First-principles data

formula; space group; case; method; remark; result
Sc6TeO12; No. 148; Pb_Sc defect, sublattice concentration 1/12; HSE; -; substitution energy E_sub 8.67 eV
SrGeO3; Pm-3m; Ta substituting for Sr, 1 in 8; HSE; doubtful: the cell isn't fully relaxed; substitution energy E_sub 3.62 eV
Mg8Bi; No. 139; (100) surface, 19.4 Å slab; HSE; -; work function 3.44 eV
Hf3Co4Ge4; No. 71; -; r²SCAN; -; DOS near EF (about ±0.4 eV) 0.626 states/eV per atom
Ta6Ru7; No. 166; -; GGA-PBEsol; -; lowest zone-center optical phonon frequency (negative if imaginary) -63.02 cm⁻¹
CdHg2SeTe2; No. 36; (100) surface, 6.7 Å slab; HISS+SOC; -; theoretical Eg 2.19 eV
AcLaS4; No. 8; (010) surface, 5.2 Å slab; SCAN; doubtful: it includes the strain energy of another functional's geometry; γ_surf 0.55 J/m^2
Cd3S2Te; No. 156; (11-20) surface, 10.7 Å slab; r²SCAN+rVV10; -; E_vac − E_CBM 4.14 eV
Ca2TaIr4Si3; No. 115; V_Si^{0} defect (4-fold site), cell size N_atoms = 30; GGA-PBEsol; -; DOS near EF (about ±0.4 eV) 0.446 states/eV per atom
Ti6GaN; -; (11-20)-oriented slab, around 12 Å in thickness, indices relative to the ordered structure's axes; r²SCAN; -; theoretical Eg 0.00 eV
Pb3Sn2S3Se2; No. 107; -; HSE; -; "lattice parameter a 4.240 Å; c-axis lattice parameter 30.36 Å; calculated density 6.773 g/cm^3; ⟨dNN⟩ 2.815 Å; shortest nearest-neighbor distance 2.690 Å"
Pd2Au5AgHg; No. 8; -; r²SCAN; -; "average distance between Ag and its 12 nearest neighbours 2.903 Å; average distance between Hg and its 12 nearest neighbours 2.926 Å"
HfTiSi; No. 157; -; PBEsol+DMFT; -; "largest lasting magnetic moment of any d shell in the paramagnetic regime 0.108 μ_B; maximum short-time (τ = 0) d-shell moment 1.628 μ_B"
Ti2WRh; -; (110)-oriented slab, approx. thickness 9 Å, Zr instead of the outermost Ti; GGA-PBEsol; -; DOS near EF (about ±0.2 eV) 1.066 states/eV per atom
La5AgIn4; No. 123; (101) surface, 10.9 Å slab; r²SCAN; -; DOS near EF (about ±0.2 eV) 1.127 states/eV per atom
Sr4Zn; No. 221; Al_Zn defect, sublattice concentration 1/8; GGA-PBEsol; -; substitution energy E_sub 0.47 eV
ordered TaWS0.5Se3.5; No. 156; Sb_Se defect (site 3 of 7), sublattice concentration 1/21; optB88-vdW; doubtful: it includes the strain energy of another functional's geometry; substitution energy E_sub 2.24 eV
Zr2TaGe2; No. 127; (101) surface, 9.9 Å slab; HSE; -; theoretical Eg 0.00 eV
Zr2Ir3PtSi4; P-4m2; neutral Ir vacancy (5-fold site), 40-atom cell, from the pure elements; mBEEF; doubtful: it includes the strain energy of another functional's geometry; ΔEf 3.26 eV
SbAt3; No. 148; -; optB88-vdW; -; average volume per atom 46.5 Å³ per atom
potassium hexachlorocadmate; No. 167; V_K^{0} defect (8-fold site), cell size N_atoms = 44; GGA-PBEsol; -; "theoretical largest energy gap near the Fermi level 4.121 eV; theoretical electronic gap between occupied and empty levels 0.000 eV"
Y2CuGa; No. 123; -; MACE-MPA-0 (machine-learned potential); -; average volume per atom 22.2 Å³ per atom
AuSn2; No. 15; Bi_Sn defect, sublattice concentration 1/16; TM; doubtful: it includes the strain energy of another functional's geometry; substitution energy E_sub 0.45 eV
Zr2PS2; No. 166; N_S defect, sublattice concentration 1/14; LDA; -; DOS near EF (about ±0.4 eV) 0.266 states/eV per atom